First-principles data

At the r2SCAN level, U2OsC2 (I4/mmm) shows a volumetric mass density of 15.25 g/cm3, an energy above the convex hull of competing phases of -53 meV atom⁻¹, an atomisation energy per atom of 7.14 eV atom⁻¹ and a DOS at E_F of 0.40 per eV per atom. At the r²SCAN+U level, LaFeTeO6 (P312) shows a max. atomic moment of 4.02 Bohr magnetons, a μ_0M_s of 0.00 T and a magnetic energy difference ΔE = E_other − E_FM (lowest-energy other order) of -2 meV per magnetic atom. At the a test of r²SCAN's magnetic order (no splitting calculated) level, FeGa2Se4 (iron gallium selenide) (No. 111) shows an average altermagnetic splitting ⟨ΔE⟩ from HSE06 of 0.000 eV. At the r²SCAN+U level, La2NiVO6 (lanthanum nickel vanadium oxide) (No. 14) shows a V/N of 12 Å^3/atom. At the r2SCAN level, HfRuRh2 (P3121) shows a volumetric mass density of 13.39 g/cm3, an energy above the convex hull of competing phases of 93 meV atom⁻¹, an atomisation energy per atom of 6.46 eV atom⁻¹ and a DOS at E_F of 1.14 per eV per atom. According to PBE, intermetallic Gd2MgCu2 (No. 127) has a magnetic moment of 0.0 μB/atom. At the r²SCAN+rVV10 level, Cd4BeSe5 (cadmium beryllium selenide) (No. 82) shows a formation enthalpy of -0.8 eV atom⁻¹. At the G0W0 from r²SCAN level, BaSiO3 (P212121) (start: r²SCAN) shows a lowest direct E_g^QP (G0W0 from r2SCAN) of 7.60 eV and a minimum direct gap minus fundamental gap from G0W0 on top of r2SCAN of 0.10 eV. According to r2SCAN, intermetallic Li4MgNiSn2 (No. 160) has a magnetic moment of 0.0 μB/atom. At the an optimally tuned hybrid (PBE-based, with a spin-orbit correction) level, MgIn2Se4 (I-4) shows a computed energy difference ΔE_g between the smallest direct and fundamental band gaps using the optimally tuned (OT) hybrid of 0.00 eV. At the r2SCAN level, YCuAl2 (Cm) shows a magnetic moment of 0.0 μB/atom. According to HSE06, NbVO5 (P4/nmm) has a computed smallest direct gap of 3.08 eV. At the the learned potential PET-OMATPES, at its own relaxed structure and not DFT's level, intermetallic Ce2Mn9Co8 (No. 166) shows a mean atomic volume of the MLFF-optimized structure of 13.87 Å^3/atom, a MLIP formation energy (MLIP-relaxed structures) of -0.070 eV atom⁻¹ and an energy relative to competing phases from a machine-learning potential at its own optimized geometries of 111 meV atom⁻¹. At the an optimally tuned hybrid level, K2NiCl6 (Fm-3m) shows a computed electronic band gap of 2.4 eV. According to r2SCAN, Cs4AsI (No. 11) has a magnetic moment of 0.0 μB/atom. According to HSE06, Cs2NaLaAs2 (cesium sodium lanthanum arsenide) (No. 72) has a computed smallest direct gap of 1.80 eV.